Simulation summary

compound & symmetry & case & theory & remark & lattice strain Δd/d$_0$ of the (001) planes [%] \\
\hline
MoRh$_8$ & I4/mmm, tetragonal & -2% biaxial strain in the (001) plane & r2SCAN meta-GGA & - & 1.925 \\
Ca2FeO3Cl & P4/nmm & -1% biaxial strain in the (001) plane & r2SCAN meta-GGA & - & 1.321 \\
RhNi$_2$Cu$_2$Al$_5$ & P4mm, tetragonal & +1% biaxial strain in the (001) plane & r2SCAN meta-GGA & - & -1.227 \\
SmB5C & P4mm & +0.5% biaxial strain in the (001) plane & DFT (PBEsol) & - & -0.070 \\
tetragonal lanthanum vanadate & I4$_1$/amd, tetragonal & +0.75% biaxial strain in the (001) plane & HSE06 hybrid DFT & - & -0.366 \\
Pb$_6$CdS$_7$ & I4/mmm, tetragonal & +0.5% biaxial strain in the (001) plane & r2SCAN meta-GGA & - & -0.127 \\
Mn$_6$SiGeC$_2$ & I-42m, tetragonal & +3% biaxial strain in the (001) plane & r2SCAN meta-GGA & - & -1.120 \\
Mn$_2$CoGe & P4/mmm, tetragonal & -3% biaxial strain in the (001) plane & DFT (PBEsol) & - & 3.106 \\
BaMg$_2$AgSi & I4mm, tetragonal & +3% biaxial strain in the (001) plane & r2SCAN meta-GGA & - & -2.854 \\
Hf5Bi4 & I4/m & +0.8% biaxial strain in the (001) plane & r2SCAN meta-GGA & - & -0.648 \\
dicobalt boride & I4/mcm, tetragonal & +2.4% biaxial strain in the (001) plane & DFT (PBEsol) & - & -2.542 \\
V$_3$PdCu & I4mm, tetragonal & -1.5% biaxial strain in the (001) plane & r2SCAN meta-GGA & - & 1.905 \\
TiNbSn$_2$As$_2$ & P4mm, tetragonal & +1.5% biaxial strain in the (001) plane & r2SCAN meta-GGA & - & -0.666 \\
Pb$_4$CdTe$_5$ & I4/mmm, tetragonal & -2% biaxial strain in the (001) plane & HSE06 hybrid DFT & - & 0.369 \\
RuCuAl$_4$ & P4/mmm, tetragonal & +2.25% biaxial strain in the (001) plane & r2SCAN meta-GGA & - & -1.993 \\
Ti$_2$CuAl$_2$ & I4mm, tetragonal & -2% biaxial strain in the (001) plane & r2SCAN meta-GGA & - & 2.514 \\
ordered Si$_{0.5}$Sn$_{0.5}$ & I-4, tetragonal & +0.8% biaxial strain in the (001) plane & HSE06 hybrid DFT & - & -0.649 \\
Hf$_2$VIn & P4/mmm, tetragonal & +0.5% biaxial strain in the (001) plane & r2SCAN meta-GGA & - & -0.729 \\
TaMoCo4Al2 & P4/mmm & +0.75% biaxial strain in the (001) plane & DFT (PBEsol) & - & -0.905 \\
MnFe$_2$Ni & P4/mmm, tetragonal & +1.6% biaxial strain in the (001) plane & DFT (PBEsol) & doubtful & -1.554 \\
Pt$_5$InGe & P4/mmm, tetragonal & +1.5% biaxial strain in the (001) plane & r2SCAN meta-GGA & - & -1.750 \\
Sr$_2$Rh$_2$GeSi & P4mm, tetragonal & -1% biaxial strain in the (001) plane & r2SCAN meta-GGA & - & 1.252 \\
tetragonal YNbO4 & I41/a & -2% biaxial strain in the (001) plane & r2SCAN meta-GGA & - & 1.388 \\
UFe₂P₂ & No. 129 & +0.5% isotropic strain within the (001) plane & DFT (PBEsol) & - & -0.434 \\